Simulation summary

ScB3N4 in Imm2 by PBE+D3(BJ) → calculated density 2.671 g cm⁻³, average nearest-neighbor distance 1.523 Å, a 2.661 Å, b 12.29 Å, c-axis length 5.074 Å, average distance from the Sc site to its 3 nearest neighbors 1.842 Å